Simulation summary

Fe3MoO6 (R-3) (start: HSE06) was studied in DFT (HSE06), where its HSE06 starting-point band gap for G0W0 equals 0.86 eV.

monoclinic Cu2ZnMnIn2O6 (#6) was studied in DFT (HSE06), where its HSE06 starting-point band gap for G0W0 equals 1.46 eV.

Within DFT (HSE06), triclinic Ag2RhCO2F6 (#2) (start: HSE06) is found to have a HSE06 starting-point band gap for G0W0 of 1.90 eV.

Within DFT (HSE06), trigonal FeV(BO3)2 (#149) is found to have a HSE06 starting-point band gap for G0W0 of 2.47 eV.

Within DFT (HSE06), rhombohedral CrMoO3 (#161) (start: HSE06) is found to have a HSE06 starting-point band gap for G0W0 of 2.10 eV.

HgNi2O3 (R-3m) (start: HSE06) was studied in DFT (HSE06), where its HSE06 starting-point band gap for G0W0 equals 1.79 eV.

Within DFT (HSE06), monoclinic FeVO3 (#14) (start: HSE06) is found to have a HSE06 starting-point band gap for G0W0 of 1.55 eV.

Within DFT (HSE06), monoclinic Ca3NbO6 (#4) (start: HSE06) is found to have a HSE06 starting-point band gap for G0W0 of 2.20 eV.